DFT results

K₆O₂S (C2/m); r2SCAN+rVV10 shifted to the HSE06 gap; calculated excess of the optical onset over the energy gap 0.20 eV; photon energy at which the direct absorption coefficient reaches 10 μm⁻¹ 2.98 eV; direct absorption coefficient at 589 nm 2.3 per μm; limiting efficiency of a 0.5-micrometre-thick solar cell based on the direct absorption spectrum 20.9 %
Pd₂VO₆ (P4₂/mnm); r2SCAN shifted to the HSE06 gap; calculated excess of the optical onset over the energy gap 0.16 eV; photon energy at which the direct absorption coefficient reaches 10 μm⁻¹ 1.42 eV; direct absorption coefficient at 589 nm 28 per μm; limiting efficiency of a 0.5-micrometre-thick solar cell based on the direct absorption spectrum 28.2 %
KPbMnCl6 (C2/c); r2SCAN+U+rVV10 shifted to the HSE06 gap; calculated excess of the optical onset over the energy gap 0.14 eV; photon energy at which the direct absorption coefficient reaches 10 μm⁻¹ 3.47 eV; direct absorption coefficient at 589 nm 2.8 per μm; limiting efficiency of a 0.5-micrometre-thick solar cell based on the direct absorption spectrum 18.1 %
YAgTeS (P2₁); r2SCAN+rVV10 shifted to the HSE06 gap; calculated excess of the optical onset over the energy gap 0.55 eV; photon energy at which the direct absorption coefficient reaches 10 μm⁻¹ 2.55 eV; direct absorption coefficient at 589 nm 2.5 per μm; limiting efficiency of a 0.5-micrometre-thick solar cell based on the direct absorption spectrum 20.4 %
Ge₇Si₉ (P1); r2SCAN shifted to the HSE06 gap; calculated excess of the optical onset over the energy gap 1.33 eV; photon energy at which the direct absorption coefficient reaches 10 μm⁻¹ 2.69 eV; direct absorption coefficient at 589 nm 0.40 per μm; limiting efficiency of a 0.5-micrometre-thick solar cell based on the direct absorption spectrum 8.8 %
NpH₂Br₈ (C2/m); r2SCAN+rVV10 shifted to the HSE06 gap; calculated excess of the optical onset over the energy gap 0.15 eV; photon energy at which the direct absorption coefficient reaches 10 μm⁻¹ 1.96 eV; direct absorption coefficient at 589 nm 33 per μm; limiting efficiency of a 0.5-micrometre-thick solar cell based on the direct absorption spectrum 24.3 %
BiMg₃₀CoO₃₂ (P4/mmm); r2SCAN+U shifted to the HSE06 gap; calculated excess of the optical onset over the energy gap 1.39 eV; photon energy at which the direct absorption coefficient reaches 10 μm⁻¹ 4.97 eV; direct absorption coefficient at 589 nm 0.00 per μm; limiting efficiency of a 0.5-micrometre-thick solar cell based on the direct absorption spectrum 0.4 %
HfVAt₆ (P3̄1m); r2SCAN+rVV10 shifted to the HSE06 gap; calculated excess of the optical onset over the energy gap 0.15 eV; photon energy at which the direct absorption coefficient reaches 10 μm⁻¹ 2.44 eV; direct absorption coefficient at 589 nm 0.00 per μm; limiting efficiency of a 0.5-micrometre-thick solar cell based on the direct absorption spectrum 14.0 %
SrGa₂P₂ (R3̄m); r2SCAN shifted to the HSE06 gap; calculated excess of the optical onset over the energy gap 0.81 eV; photon energy at which the direct absorption coefficient reaches 10 μm⁻¹ 2.39 eV; direct absorption coefficient at 589 nm 4.4 per μm; limiting efficiency of a 0.5-micrometre-thick solar cell based on the direct absorption spectrum 9.8 %
TlCe2CuS4 (Cmcm); r2SCAN shifted to the HSE06 gap; calculated excess of the optical onset over the energy gap 0.80 eV; photon energy at which the direct absorption coefficient reaches 10 μm⁻¹ 4.09 eV; direct absorption coefficient at 589 nm 0.00 per μm; limiting efficiency of a 0.5-micrometre-thick solar cell based on the direct absorption spectrum 10.3 %
AuV₂S₄ (Imm2); r2SCAN shifted to the HSE06 gap; calculated excess of the optical onset over the energy gap 0.45 eV; photon energy at which the direct absorption coefficient reaches 10 μm⁻¹ 1.35 eV; direct absorption coefficient at 589 nm 19 per μm; limiting efficiency of a 0.5-micrometre-thick solar cell based on the direct absorption spectrum 17.7 %
In₂TeSe₄ (I4/m); r2SCAN+rVV10 shifted to the HSE06 gap; calculated excess of the optical onset over the energy gap 0.16 eV; photon energy at which the direct absorption coefficient reaches 10 μm⁻¹ 2.41 eV; direct absorption coefficient at 589 nm 0.00 per μm; limiting efficiency of a 0.5-micrometre-thick solar cell based on the direct absorption spectrum 16.5 %
Ag₉GaS₆ (P1); r2SCAN shifted to the HSE06 gap; calculated excess of the optical onset over the energy gap 0.08 eV; photon energy at which the direct absorption coefficient reaches 10 μm⁻¹ 2.38 eV; direct absorption coefficient at 589 nm 7.7 per μm; limiting efficiency of a 0.5-micrometre-thick solar cell based on the direct absorption spectrum 27.4 %
Ca₂PbMgTe₄ (P2/m); r2SCAN shifted to the HSE06 gap with spin–orbit coupling; calculated excess of the optical onset over the energy gap 0.12 eV; photon energy at which the direct absorption coefficient reaches 10 μm⁻¹ 2.44 eV; direct absorption coefficient at 589 nm 0.00 per μm; limiting efficiency of a 0.5-micrometre-thick solar cell based on the direct absorption spectrum 18.2 %
MoF₅ (Pbcm); r2SCAN+U+rVV10 shifted to the HSE06 gap; calculated excess of the optical onset over the energy gap 0.44 eV; photon energy at which the direct absorption coefficient reaches 10 μm⁻¹ 3.99 eV; direct absorption coefficient at 589 nm 0.00 per μm; limiting efficiency of a 0.5-micrometre-thick solar cell based on the direct absorption spectrum 2.8 %
CsAg2Sc3Se6 (C2/m); r2SCAN+rVV10 shifted to the HSE06 gap; calculated excess of the optical onset over the energy gap 0.52 eV; photon energy at which the direct absorption coefficient reaches 10 μm⁻¹ 2.68 eV; direct absorption coefficient at 589 nm 0.18 per μm; limiting efficiency of a 0.5-micrometre-thick solar cell based on the direct absorption spectrum 13.1 %